Simulation summary

| crystal | space group | system | functional | remark | result |
|---|---|---|---|---|---|
| diamond cubic Si | Fd-3m | B on Si's site next to interstitial F, charge 0, C1 but nearly Cs symmetry, local vibrational mode: the 3rd highest of 4 | PBEsol at r2SCAN's lattice | - | harmonic wavenumber (64-site cell, one k-point) 617 cm-1 |
| amorphous SiO2 with 4.1 OH/nm² | - | band of the antisymmetric deformation of CH3 bonded to Si (4 modes per cell) at the reacting site after the step O-H* + O-SiMe2(NMe2)* → (O)2SiMe2* + HNMe2 (earlier: SiMe2(NMe2)2 binds at O-H and loses NMe2 as HNMe2), 1.5 nm² cell | DFT (PBEsol) | such values missed their lab check in r2SCAN+rVV10; one small patch, and a learned potential made the glass; the product may have lower forms | harmonic wavenumber (intensity-weighted mean) 1379 cm-1 |